Within DFT (r2SCAN), Au₆Ag₅Cu in Immm, orthorhombic is found to have an E_form of -0.1 eV atom⁻¹.

Within DFT (r2SCAN), BaZnSe2 in P42/m is found to have an E_form of -1.5 eV atom⁻¹.

AgSn in I4/m, tetragonal was studied in GAM (remark: doubtful: it includes the strain energy of another functional's geometry), where its E_form equals 0.2 eV atom⁻¹.

Within r2SCAN+rVV10, Ba₂SnBi₂ in Cmc2₁, orthorhombic is found to have an E_form of -0.9 eV atom⁻¹.

Nb₂Cr₃Mo in R3̄m, rhombohedral was studied in DFT-PBEsol, where its E_form equals 0.0 eV atom⁻¹.

IrCo in P3̄m1, trigonal was studied in DFT (r2SCAN), where its E_form equals 0.1 eV atom⁻¹.

MgZn₃O₄ in I4/mmm, tetragonal was studied in PBEsol+D3(BJ) (remark: doubtful: it includes the strain energy of another functional's geometry), where its E_form equals -1.8 eV atom⁻¹.

lacunar spinel V₄GaS₈ in F4̄3m, cubic was studied in DFT-PBEsol, where its E_form equals -1.0 eV atom⁻¹.

Within LAK, TaIrCu2Ni2 in Imm2 (remark: doubtful: it includes the strain energy of another functional's geometry) is found to have an E_form of -0.2 eV atom⁻¹.

Within r2SCAN+rVV10, In₂Ga₄P₅As in P3m1, trigonal is found to have an E_form of -0.4 eV atom⁻¹.

A two-dimensional crystal of HfZr₂TiTe₈ in P2/m, monoclinic (1-layer-thick film) was studied in r2SCAN+D3(BJ), where its E_form equals -0.9 eV atom⁻¹.

Within N12, Pb₂SnSSe₂ in Imm2, orthorhombic (remark: doubtful: it includes the strain energy of another functional's geometry) is found to have an E_form of -0.4 eV atom⁻¹.